DFT results

InGa2Al2P5(010) [Cm, monoclinic] (5.9 Å thick film) was studied in HSE06 hybrid DFT, where its theoretical E_gap equals 1.2 eV.

Within HSE06 hybrid DFT, the (110) surface of Y4IrAg3 [P4/mmm] (4.9 Å film) (remark: doubtful: it includes the strain energy of another functional's geometry) is found to have a specific surface energy of 1.0 J m⁻².